Calculated properties

crystal & space group & system & functional & remark & result \\
\hline
single gas-phase pair of neutral Re and Ir atoms & - & lowest-lying state found, measured from the free-atom dissociation limit & scalar-relativistic MP2 & not checked against measurements; lacks spin-orbit coupling, which matters here & V(r = 1.1 Å) 177.6 eV; V(r = 1.2 Å) 106.7 eV; V(r = 1.4 Å) 35.84 eV; V(r = 1.5 Å) 18.91 eV \\
exchange reaction CoCl$_{2}$(g) + AlI$_{3}$(g) → CoClI(g) + AlClI$_{2}$(g) & - & - & ωB97X-D3(BJ) & - & Co-I distance (new bond, first product) 2.40 Å; Mayer's bond order for the new cobalt-iodine bond in the first-listed product 1.27; Hirshfeld partial charge on the Co atom of the first product 0.38 e \\
the aqueous cleavage of the Si-Br bond of Si(SiH3)3-Br (a cluster model of silicon after a halogen's etch) by HF & - & 1 further explicit water, etchant at 1 mol/L, associative path & DLPNO-CCSD(T)/CBS//B3LYP-D4 plus ωB97M-V/SMD solvation & this method missed its lab check; the change with temperature is unreliable & lg(k/s⁻¹) per bond from Eyring theory at 80 °C and c(etchant) = 1 mol/L 4.2 \\
H diffusion toward the bulk at the (100) face of Ni in its ferromagnetic state & - & starting at the energetically preferred surface site and ending at the preferred site in the first 2.15 Å below the surface, 1.8 H atoms/nm² & r²SCAN+rVV10 on rescaled rev-vdW-DF2 geometries & the same calculation in rev-vdW-DF2 missed its lab check & overall activation energy (no ZPE) 1.20 eV \\
planar-constrained hexagonal h-AlN with 8.33% of the cations replaced by Ca and 8.33% by Sn & - & unstressed, disorder represented by a single Al$_{40}$Ca$_{4}$Sn$_{4}$N$_{48}$ quasirandom cell & r²SCAN+rVV10 & not checked against measurements & ΔE vs. wurtzite (B4) 241.7 meV per formula unit \\
Si4O5N2 on Si(001) & - & Si atom (bonded to 3 O at 1.59 to 1.78 Å and 1 Si at 2.32 Å; 1.7 Å from the defect's centre; 0.9 Å into the amorphous Si4O5N2 from the interface) at an N vacancy (charge +1; 1.9 Å into the amorphous Si4O5N2 from the interface) in a stack & HSE06 ΔSCF & atoms' shifts narrowly missed their lab check; one small model of the interface; atoms move off their sites; the frozen core made Si's shifts 12% too large in test molecules; includes this model's interface dipole & Si 2p core-level shift relative to the mean binding energy inside defect-free Si 3.35 eV \\
Si(100)(2×1)-Cl, one Cl atop each dimer atom & - & etch step (*Si)2(*SiCl)SiCl + Cl(g) → (*Si)2SiCl2 + *SiCl• (Cl• breaking the Si-Si dimer bond; biaxially strained by -2%), A = 1.14 nm² per surface cell & HSE06-D3(BJ)//r²SCAN+rVV10 with a CCSD(T) cluster correction & this method missed its lab check on barriers; a barrierless path may exist; semilocal DFT tends to lower or remove radicals' barriers; the saddle may be that of another motion & reverse barrier 1.20 eV \\
Te-doped GaAlAs$_{2}$ (P-4m2, 3.12% of As sites substituted, 6.8×10²⁰ cm⁻³) & - & atomically ordered alloy, neutral dopants on a regular lattice, r2SCAN cell of the dopant-free crystal, SOC off & TASK on r²SCAN geometries & not checked against measurements & Fermi energy referenced to the CBM (RBA, dopant-free host, same electron density) 0.464 eV; rigid-band DOS at E$_{F}$ of the host at the same n-type carrier concentration 4.3e+21 per eV per cm³ \\
O/Ru(0001) at θ = 1/4 ML, hcp hollow sites, (2×2) & - & gain peak (mostly the symmetric C-H stretch of CH3 bonded to C) in the infrared difference spectrum (after less before, reacting groups only, field normal to the surface, 20 cm-1 line width) of the step ZnEt2 → ZnEt* + Et*, A$_{cell}$ = 1.0 nm² & r²SCAN+rVV10 & such values missed their lab check in r2SCAN+rVV10; the product may have lower forms & harmonic wavenumber 2990 1/cm \\
RhAl & Pm$\bar{3}$m, #221 & Re$_{Al}$ center & RPBE on r²SCAN geometries & not checked against measurements & Re impurity formation energy, referenced to bulk Re and bulk Al 4.06 eV \\
CdTe & - & V$_{Cd}$-Cl$_{Te}$ associate, charge -1, atom: Cl with 3 Cd at 2.74 Å, part of the defect & r²SCAN ΔSCF & such values missed their lab check, which had only other elements & Cl 2p BE shift referenced to the chlorine-on-tellurium defect with charge +1 -0.54 eV; initial-state contribution to the Cl 2p core-level shift relative to substitutional Cl on the Te site in charge state +1 -0.66 eV; final-state relaxation contribution to the Cl 2p BE shift (reference: Cl on the Te sublattice at charge +1) 0.12 eV \\
gaseous SnF3 & - & name: tin trifluoride & binary-encounter-Bethe (BEB) theory on G0W0 levels//ωB97X-D3(BJ) & not checked against measurements & total electron-impact ionization cross section Q$_{ion}$(100 eV) 6.80 Å²; total electron-impact ionization cross section Q$_{ion}$(200 eV) 6.05 Å²; total electron-impact ionization cross section Q$_{ion}$(500 eV) 3.92 Å²; total electron-impact ionization cross section Q$_{ion}$(1000 eV) 2.47 Å² \\
HCHO* → HCO* + H* on the Al-terminated Ni$_{2}$Al$_{3}$(10$\bar{1}$1) surface & - & - & harmonic transition-state theory on RPBE//rev-vdW-DF2 & the barrier may be too low, as DFT didn't follow the whole path & log10 of the forward rate coefficient in s⁻¹ at 200 °C 5.6; log10 of the forward rate coefficient in s⁻¹ at 300 °C 7.0; log10 of the forward rate coefficient in s⁻¹ at 400 °C 7.9; log10(k$_{rev}$/s⁻¹) at 300 °C, per site at unit coverages 5.4; log10 γ at 300 °C, γ = reaction probability per gas-surface collision 0.0 \\
hydroxylated m-HfO$_{2}$($\bar{1}$11) with 2.3 terminal and 2.3 bridging OH groups per nm² & - & band of the umbrella of CH3 bonded to C (one mode per cell) at the reacting site after the step O-H* + Si(nPr)Cl3 → O-Si(nPr)Cl2* + HCl, A$_{cell}$ = 1.3 nm² & rev-vdW-DF2 & not checked against measurements; the product may have lower forms & infrared band strength per cell for out-of-plane polarisation 0.8 km/mol \\
gaseous TiCp(OH)Cl2 & - & - & ωB97X-D3(BJ) & - & permanent dipole moment 3.13 D \\
pristine (10$\bar{1}$0)-oriented slab of wurtzite-phase ZnO & - & Mo atom (in ClMoO2; bonded to 2 O and Cl, and to 2 O of the surface) of reacted MoO2Cl2 (split into ClMoO2 (on O and Zn) and Cl (on Zn)), adsorbed at an areal density of 0.75/nm² & r²SCAN ΔSCF on r²SCAN+rVV10 geometries & not checked against measurements; other products may be lower; less sure, as electrons probably drifted into a level that the hole pulls down; less sure for a transition metal in a compound & Mo 3d5/2 core-level shift (CLS) referenced to Mo with 2 O and 2 Cl neighbors in the free MoO$_{2}$Cl$_{2}$ molecule -2.44 eV; Mo 3d5/2 XPS shift, final-state part (ref. Mo bonded to 2 O and 2 Cl in MoO$_{2}$Cl$_{2}$ gas) -1.87 eV \\
amorphous SiO$_{2}$ surface with 4.1 OH groups per nm² & - & gain peak (mostly the O-H stretch of hydrogen-bonded OH bonded to Si; the higher in wavenumber of 2 such) in the infrared difference spectrum (after less before, reacting groups only, field normal to the surface, 20 cm-1 line width) of the step O-H* + SiMe3(OEt) → O-SiMe2(OEt)* + CH4, A$_{cell}$ = 1.5 nm² & r²SCAN+rVV10 & not checked against measurements; one small patch, and a learned potential made the glass; the product may have lower forms & per-cell gain in infrared absorption intensity, given as that of one equally tall line 12 km/mol \\
o-Hf$_{0.5}$Zr$_{0.5}$O$_{2}$(100) on a-SiO$_{2}$ & - & Zr atom (bonded to 6 O at 2.04 to 2.28 Å; 3.8 Å from the defect's centre; 1.4 Å into the orthorhombic Hf0.5Zr0.5O2 from the interface) at an O vacancy with added H (charge +3; 1.4 Å into the amorphous SiO2 from the interface) in a stack & HSE06 ΔSCF & atoms' shifts narrowly missed their lab check; one small model of the interface; the alloy is an ordered stand-in; includes a wider rearrangement of the stack; atoms move off their sites; the passivant doesn't stay bonded at the defect & Zr 3d binding energy shift with respect to the same atom without the defect 1.32 eV \\
bare MgO(100) & - & ordered monolayer of the phosphonic acid C8H19O3P (R-PO(OH)2 → RPO3H* + H*, R = octyl, H* on a surface anion), 3.25 molecules per nm², 2 per cell & optB88-vdW on rev-vdW-DF2 geometries & not checked against measurements & SAM formation energy per molecule vs the unfunctionalized surface and gas-phase precursor (negative if exothermic) -3.22 eV \\
additional iron atom in the amorphous Al$_{2}$O$_{3}$ matrix & - & defect charge -1, E$_{F}$ at mid-gap, mean over cells (lowest-energy site in each) & HSE06 on r²SCAN geometries & not checked against measurements; a learned potential made the glass & solution energy with a gas-phase Fe atom as reference 1.37 eV \\
Pbcn ZrO$_{2}$ (010) slab in vacuum (6 cation layers) & - & 1 adsorbed H$_{2}$O per face per 26 Å² surface unit cell, indices based on a 5.0 × 5.6 × 5.2 Å unit cell & PBEsol on r²SCAN+rVV10 geometries & the same calculation in r2SCAN+rVV10 missed its lab check; the Pbcn crystal isn't quite a minimum; it may have no barrier to the lower form; only metastable & surface energy (mean of both faces, relative to the crystal and free H2O at 0 K) 0.53 J/m² \\
zinc-blende BN & - & V$_{B}$ center, spin-polarized, total moment 2 μB at charge state -1 and 1 μB at charge state -2 & r²SCAN & - & ΔQ (-1/-2) 0.59 amu^½ Å; largest atomic displacement between the -1 and -2 charge states 0.06 Å \\
a-In-Ga-O (cation ratio In:Ga = 1:1) & - & O atom (bonded to 1 In and 2 Ga; 3.02 Å from the defect) at an O vacancy with one H 3.2 Å away (charge -1; as H on metal; the missing O was bonded to 1 In and 2 Ga; the metals nearest to the vacant site are In at 1.7 Å, Ga at 1.7 Å, Ga at 2.2 Å, Ga at 2.6 Å and Ga at 3.5 Å) & LAK on r²SCAN geometries & such values missed their lab check; a learned potential made the glass; metals trap two of the electrons, and in HSE06 such forms are almost never as stable as charge +1; includes a lasting rearrangement of the glass & C_Q(¹⁷O) 4.80 MHz \\
the aqueous cleavage of the B-N bond of B(NH2)2-NHB(NH2)2 (a cluster model of boron nitride) by F⁻ & - & 3 further explicit waters, etchant at 1 mol/L, associative path & LC-ωPBE-D3(BJ)/SMD//B3LYP-D4 & this method missed its lab check & Gibbs free energy of activation ΔG‡ at 25 °C for the greatest climb from the reactants or any previously reached minimum 127.2 kJ mol⁻¹; lg(k/s⁻¹) per bond from Eyring theory at 25 °C and c(etchant) = 1 mol/L -9.5 \\